First-principles data

r2SCAN on r2SCAN+rVV10 geometries predicts that a C atom (bonded to H and 3 F) of intact adsorbed CHF3 on fluorinated (001)-oriented m-HfO2 slab with 7.6 bridge-bonded F atoms per nm² (adsorbate coverage of 0.95 per nm²) (remark: one of several forms of this termination; the surface is metastable, as it has a lower form; less sure, as electrons probably drifted into a level that the hole pulls down) has a QTAIM charge of C in the presence of the core hole, including the hole's charge of 0.87 e and a change in adsorbate Bader electron population from the ground state to the core-hole state (overestimates electron transfer) of 0.13.